First-principles data

Calculations on Al at the Sn position in α-tin selenide (with 12.5% aluminum) with r2SCAN+rVV10 yield a net spin moment of the cell of 1 μB and a largest spin moment on one atom of 0.172 μB. With GGA-PBEsol, we obtain for Sb at the Si position (site 2 of 2) in SnHfSi2O8 (I-4m2) (sublattice concentration 1/6) a net spin moment of the cell of 0.999 μB and a largest spin moment on one atom of 0.212 μB. With GGA-PBEsol, we obtain for Hf at the Ta position in TaLi5O5 (C2/m) (sublattice concentration 1/6) a net spin moment of the cell of 0.999 μB and a largest spin moment on one atom of 0.136 μB. Calculations on Cu substituting for Mg in MgSiO3 (C2/m) (1 in 6) with GGA-PBE yield a net spin moment of the cell of 0.999 μB and a largest spin moment on one atom of 0.590 μB.